Compound & Case & Method & Remark & Result \\
\hline
aqueous [Ga(NO3)3(H2O)3] complex & octahedral, singlet, ligand bound by 3 O; ligand, in any protonation state: nitrate & B3LYP-D4/C-PCM with no outer waters & - & O–H distance for the bond involving the most positive hydrogen atom 0.974 Å; zero-point energy 331.2 kJ mol⁻¹; number of atoms coordinated to Ga 6 \\
a-InGaZnO4 surface with an areal OH density of 6.9 × 10¹⁴ cm⁻² & reaction OH* + H2O2 → OOH* + H2O (surface group's replacement), 1.16 nm² cell & r2SCAN+rVV10 & not checked against measurements; one patch of a glass that a learned potential made & pre-reaction adsorption energy (negative = energetically favorable) -1.37 eV; E(separated products) − E(separated reactants) 0.01 eV; energy of the separated products relative to the separated reactants for the best site identified -0.25 eV; energy of reaction with all products still adsorbed, relative to the isolated reactants -1.01 eV; energy cost of releasing the product molecule from the surface into the gas phase 1.02 eV \\